CH3CHOH on Me-amd-precovered Ru(0001) (3.1 Me-amd/nm²), 1.59 nm² cell, Me-amd: N,N'-dimethylacetamidinate | rev-vdW-DF2 | d_min(C–Ru), adsorbate C to surface Ru 2.15 angstrom | d_min(O–Ru), adsorbate O to surface Ru 2.29 angstrom | longest C-H bond length in the adsorbate 1.12 angstrom | C–C bond length in the adsorbate 1.51 angstrom | d_C–O of the adsorbed species 1.48 angstrom | d_O–H of the adsorbed species 1.00 angstrom